| formula | symmetry | case | functional | remark | quadrupole coupling eQVzz/h of ¹¹⁵In [MHz] |
|---|---|---|---|---|---|
| bixbyite In2O3 | Ia-3 | Mg on In's site next to Mo on In's site, charge +1, spin 1/2, on the In site with 6 O at a mean 2.18 Å and the In site with 6 O at a mean 2.19 Å, about C1 symmetry, nucleus: In with 6 O at 2.12 to 2.29 Å, 3.34 Å from the atom with the most spin | PBEsol on HSE06 geometries | the sign means little, as η is near 1 | -114 |